Crystal	Symmetry	System	Method	Remark	Result	experimental value
Sc4Ge2O	#139	In_Ge center, on 1 of 10 sublattice sites	r2SCAN+SOC	-	density of states within about 0.4 eV of the Fermi level 0.741 states/eV per atom	-
Mo5Pt4(110) surface	#139	5.9-Å-thick slab	r2SCAN	-	calculated band gap 0.00 eV	-
Cu5Zn2Al	-	(100) thin film, thickness ≈ 7 Å, indexed as {110} in the underlying tetragonal cell, Ga substituted for the outermost Al	PBEsol	doubtful	density of states within about 0.2 eV of the Fermi level 0.381 states/eV per atom	-
Tl5BiSe4(100) surface	#12	8.4-Å-thick slab	LDA	doubtful: it includes the strain energy of another functional's geometry	surface energy 0.17 J/m²	-
Cu2CdSiS4	#31	Na_Cd center, on 1 of 4 sublattice sites	PBEsol+D3	doubtful	net spin moment of the cell 0.005 μB; largest spin moment on one atom 0.001 μB	-
Ta6Zn7	#166	Al_Zn center (6-fold site), x_Al = 14.3%	rev-vdW-DF2	-	density of states within about 0.4 eV of the Fermi level 0.476 states/eV per atom	-
KSnH(100) surface	#40	11.7-Å-thick slab	LDA	-	electron affinity 2.82 eV	-
BaSi2	#166	Ga_Si center (site 2 of 2), on 1 of 16 sublattice sites	PBEsol	-	density of states within about 0.4 eV of the Fermi level 0.406 states/eV per atom	-
Pd2Au3Sn2(100) surface	#12	9.2-Å-thick slab	WC	-	surface energy 1.23 J/m²	-
Rh2Ga5	P-1	-	MGGAC	-	density of states within about 0.4 eV of the Fermi level 0.213 states/eV per atom	-
CoRh2SeS3	#166	-	r2SCAN	-	density 6.344 g/cm³; mean distance to the nearest neighbour 2.218 Å; lattice constant a 6.859 Å; lattice constant c 16.96 Å; mean distance from S to its 4 nearest neighbours 2.323 Å; mean distance from Se to its 4 nearest neighbours 2.407 Å	-
NiAs-type MgTe	-	-	GLLB-SC	-	calculated widest gap near the Fermi level 2.344 eV; calculated gap between filled and empty levels 2.344 eV	MgTe (phase not stated): band gap 3.5 eV (approximate)